Simulation summary

ZrMoS₄ [Cm, #8]
functional: GFN1-xTB (tight binding)
remark: doubtful: it relaxed to a cell whose proportions differ from the given one's by over 8%
shear modulus (Hill average): 18.82 GPa
Young's modulus (Hill average): 50.20 GPa
Poisson's ratio (Hill average): 0.334